Simulation summary

crystal  system  functional  remark  result
defect complex of Si_Ga and H near the interface of amorphous Al2O3 on amorphous InGa3Zn2O8  at a depth of 2.0 Å in amorphous InGa3Zn2O8 from interface 1  DFT-HSE06  one site in one model; one charge is only metastable; the glass itself may hold the carrier; the passivant doesn't stay bonded at the defect; includes a wider rearrangement of the stack; its depth differs with its charge; this method missed its lab check  transition level above valence band of amorphous InGa3Zn2O8 (+2/0) 3.03 eV
oxygen-vacancy–sulfur complex near the interface of an amorphous HfO2 film on amorphous InGa3Zn2O8  at a depth of 0.7 Å in amorphous InGa3Zn2O8 from interface 1  TASK  one site in one model; a metastable level in HSE06; the glass itself may hold the carrier; includes a wider rearrangement of the stack; the same calculation in HSE06 missed its lab check  transition level above valence band of amorphous InGa3Zn2O8 (+2/+1) 2.70 eV; transition level above valence band of amorphous InGa3Zn2O8 (+1/0) 0.69 eV